Simulation summary

We ran r2SCAN on the 12 Zn atoms in non-crystalline In–Ga–Zn oxide with [In]:[Ga]:[Zn] = 2:3:1 (quenched structure 5, no defects) (remark: not checked against measurements; a learned potential made the glass) and found that its mean initial-state Zn 1s binding-energy shift (of the 8 bonded to 4 O, relative to the mean of all) is 0.16 eV and its mean initial-state Zn 1s binding-energy shift (of the 4 bonded to 5 O, relative to the mean of all) is -0.32 eV.